1. triclinic intermetallic Ag5Sn2 [P-1], +1.6% (010) biaxial strain: r2SCAN meta-GGA longest center-to-vertex distance in the Ag coordination polyhedron 3.227 Å, εzz (z normal to the (010) plane) -1.888 %
2. aluminum selenide AlSe, 2D slab, under an in-plane biaxial strain of -1%: r2SCAN meta-GGA E_vac − E_VBM 6.09 eV
3. orthorhombic magnesium ruthenium phosphide MgRu2P [Cmcm]: LAK (remark: doubtful: it includes the strain energy of another functional's geometry) formation energy -0.54 eV/atom
4. monoclinic gold bismuth telluride AuBiTe [C2/c]: optB88-vdW (remark: doubtful: it includes the strain energy of another functional's geometry) formation energy -0.10 eV/atom